{"formula": "delafossite PdCoO2", "sg": "R-3m", "xc": "LDA", "atomic volume [Å³ per atom]": 9.8}
{"formula": "orthorhombic Zn5S3SeTe", "sg": "C222_1", "xc": "PET-OMAD-S (machine-learned potential)", "Voigt–Reuss–Hill shear modulus [GPa]": 29.98, "isotropic Young's modulus in the Voigt–Reuss–Hill (VRH) scheme [GPa]": 78.21, "highest zone-center phonon frequency of the computed cell [cm⁻¹]": 312.0, "ΔE relative to the Imm2 configuration [meV per atom]": -1.431}
{"formula": "orthorhombic CsNaCd8Bi6", "sg": "Pmmm", "xc": "MACE-MPA-0 (machine-learned potential)", "enthalpy of formation [eV/atom]": -0.09}
{"formula": "rhombohedral In2GaAlAs4", "sg": "R3m", "xc": "GFN1-xTB (tight binding)", "atomic volume [Å³ per atom]": 24.6}